Simulation summary

When the (100) surface of SnV4S8 (space group F-43m) (ending in 2 S over 2 S and 2 V) is calculated with r2SCAN meta-GGA, the moment within spheres of topmost atoms (V) is 1.38 μB.

When the (110) In3Pu surface (space group Pm-3m) (half a layer of PuIn termination above 2 In) is calculated with r2SCAN meta-GGA, the moment within spheres of topmost atoms (Pu) is 5.49 μB.

When the (10-11) CeKS2 surface (space group R-3m) (half a layer of K termination above S) is calculated with r²SCAN+rVV10, the moment within spheres of topmost atoms (Ce) is 0.99 μB.

When the (31-1) Ru3Sr2O8 surface (space group C2/m) (O termination above O and Ru) is calculated with r2SCAN meta-GGA, the moment within spheres of topmost atoms (Ru) is 0.85 μB.

When the (001) SrCo2P2O8 surface (space group P-1) (O termination above Co) is calculated with r²SCAN+U, the moment within spheres of topmost atoms (Co) is 2.45 μB.

When the (001) MnMo5Ta6 surface (space group Immm) (Ta2Mo2 termination above Ta2MoMn) is calculated with r2SCAN meta-GGA, the moment within spheres of topmost atoms (Mn) is 2.61 μB.

We ran r²SCAN+U+rVV10 on the (010) Mo2KO2Cl7 surface (space group C2/c) (Cl (out of KCl3) termination above O2Cl2, 2 Mo, 2 Cl, KCl2 (out of KCl3) and KCl3) and found that its moment within spheres of topmost atoms (Mo) is 0.40 μB.

When the (010) surface of CuGeF6 (space group P-1) (ending in F over 2 F) is calculated with r2SCAN meta-GGA, the moment within spheres of topmost atoms (Cu) is 0.79 μB.

When the (100) Heusler AlMnPd2 surface (half a layer of MnAl termination above 2 Pd) is calculated with r2SCAN meta-GGA, the moment within spheres of topmost atoms (Mn) is 4.33 μB.

We ran r²SCAN+U on the (103) surface of MgNi2O3 (space group Immm) (ending in MgNi2O3 over MgNi2O3) and found that its moment within spheres of topmost atoms (Ni) is 1.65 μB.

When the (11-20) Cr6MgP4 surface (space group P-6m2) (P termination above 2 Cr) is calculated with r2SCAN meta-GGA, the moment within spheres of topmost atoms (Cr) is 3.20 μB.

We ran r²SCAN+rVV10 on the (001) surface of GeVTe3 (space group P-1) (ending in 3 Te over Ge) and found that its moment within spheres of topmost atoms (V) is 2.00 μB.

We ran r²SCAN+rVV10 on the (102) surface of BaMnSbF (space group P4/nmm) (ending in MnF over Sb) and found that its moment within spheres of topmost atoms (Mn) is 4.22 μB.

When the (10-10) FeSc6Sb2 surface (space group P-62m) (Sc termination above Sb) is calculated with r2SCAN meta-GGA, the moment within spheres of topmost atoms (Fe) is 2.33 μB.

We ran r2SCAN meta-GGA on the (010) MoEuO4F surface (space group P2_1/c) (O termination above O) and found that its moment within spheres of topmost atoms (Eu) is 5.93 μB.

We ran r²SCAN+U on the (10-14) MnZrB2O6 surface (space group R-3) (O termination above O and MnZrB2O2) and found that its moment within spheres of topmost atoms (Mn) is 4.10 μB.

When the (110) Pt8Mn surface (space group I4/mmm) (3 Pt termination above MnPt2) is calculated with r2SCAN meta-GGA, the moment within spheres of topmost atoms (Mn) is 4.02 μB.

When the (111) CoCr3 surface (space group Pm-3n) (half a layer of Cr termination above Co) is calculated with r2SCAN meta-GGA, the moment within spheres of topmost atoms (Cr) is 3.39 μB and the moment within spheres of topmost atoms (Co) is 1.51 μB.

We ran r²SCAN+U+rVV10 on the (112) Mn2Rb3Cl7 surface (space group I4/mmm) (Rb termination above Cl and 2 Cl) and found that its moment within spheres of topmost atoms (Mn) is 4.29 μB.

We ran r²SCAN+rVV10 on the (100) C10H12MnN2O6 surface (space group C2/c) (half a layer of H termination above H) and found that its moment within spheres of topmost atoms (Mn) is 4.22 μB.

When the (10-10) AlNiLa3S7 surface (space group P6_3) (half a layer of Ni termination above S) is calculated with r2SCAN meta-GGA, the moment within spheres of topmost atoms (Ni) is 1.27 μB.

We ran r2SCAN meta-GGA on the (100) NbEuNaKO5 surface (space group P4/nmm) (2 O termination above KNaEuNbO) and found that its moment within spheres of topmost atoms (Eu) is 5.95 μB.

When the (001) Ru2O5 surface (space group C2/c) (O termination above O) is calculated with r2SCAN meta-GGA, the moment within spheres of topmost atoms (Ru) is 0.37 μB.

When the (010) surface of BaFe3(PO4)3 (space group Imma) (ending in half a plane of O over half a plane of BaPO2, half a plane of O and FeO2) is calculated with r²SCAN+U, the moment within spheres of topmost atoms (Fe) is 3.40 μB.

We ran r2SCAN meta-GGA on the (100) IrNiO4 surface (space group Cmmm) (O termination above NiIrO2) and found that its moment within spheres of topmost atoms (Ni) is 1.51 μB.

When the (011) CrMnZnS4 surface (space group Imma) (half a layer of Cr termination above Zn) is calculated with r2SCAN meta-GGA, the moment within spheres of topmost atoms (Cr) is 3.29 μB.

We ran r2SCAN meta-GGA on the (012) hexavanadium tridecaoxide surface (space group Fmmm) (0.5 O (out of VO) termination above V) and found that its moment within spheres of topmost atoms (V) is 1.53 μB.

We ran r2SCAN meta-GGA on the (20-1) Nb2CrSe4 surface (space group C2/m) (Se termination above Se and Nb) and found that its moment within spheres of topmost atoms (Cr) is 3.31 μB.

When the (111) MnCa3N3 surface (space group Cmcm) (Ca termination above Ca and N) is calculated with r2SCAN meta-GGA, the moment within spheres of topmost atoms (Mn) is 0.78 μB.

When the (110) surface of MgTiCo4 (space group F-43m) (ending in half a plane of Co over MgTiCo2) is calculated with r2SCAN meta-GGA, the moment within spheres of topmost atoms (Co) is 2.03 μB and the moment within spheres of topmost atoms (Ti) is 0.92 μB.

When the (11-2) MnCaF5 surface (space group C2/c) (F termination above F and F) is calculated with r²SCAN+U, the moment within spheres of topmost atoms (Mn) is 3.24 μB.

We ran r2SCAN meta-GGA on the (310) surface of HfTi4Bi4 (space group I4/m) (ending in Bi over Ti, Bi and Ti) and found that its moment within spheres of topmost atoms (Ti) is 0.60 μB and its moment within spheres of topmost atoms (Hf) is 0.29 μB.